formula	symmetry	system	functional	remark	result
ScNbFeAl3	R-3m	-	DFT-r2SCAN	-	bulk modulus B0 126 GPa
Au3CuPd2Zr2	P21/m, monoclinic	-	DFT-r2SCAN	-	average volume per atom 16.9 Å^3/atom
ZrBaSb	P4/nmm, tetragonal	-	DFT-r2SCAN	the magnetic order is undecided	magnetic moment 0.00 μ_B/atom
RhGeRuTe3	P21, monoclinic	(001) surface plane, slab: large	DFT-r2SCAN	-	r2SCAN Ead(OH) 0.59 eV; r2SCAN Ead(OOH) 3.79 eV; ΔEad(OH) − ΔEad(OOH) from DFT with r²SCAN -3.2 eV
hexagonal germanium dioxide	-	ion: H, by: interstitial, directions: 3	a search for hops corrected in HSE06 (with a learned potential, which alone relaxed some or all structures)	-	3D migration barrier of interstitial H (HSE06) 0.25 eV
Mo2Ga3La3O12	Ia-3d, cubic	neutral Ga-site vacancy, Ga-rich limit	DFT-r2SCAN	-	E_form 1.54 eV
NbAlN2	P63mc, hexagonal	-	DFT-r2SCAN	-	magnetic moment 0.00 μ_B/atom
BiLaPbO6	P312, trigonal	-	DFT-r2SCAN	-	magnetic moment 0.00 μ_B/atom
Sn2Ni3Mn	P-3m1, trigonal	-	DFT-r2SCAN	-	bulk modulus B0 140 GPa
Ga8Pd3Tb3	Immm, orthorhombic	(001) surface plane	RPBE	-	hydrogen adsorption energy calculated with the RPBE functional -0.14 eV
Hf4N5	I4/m, tetragonal	-	RPBE	+0.76 eV on another face	nitrogen adsorption energy calculated with the RPBE functional 1.02 eV
Al3VHfSc	R3m, rhombohedral	-	DFT-r2SCAN	-	average volume per atom 17.7 Å^3/atom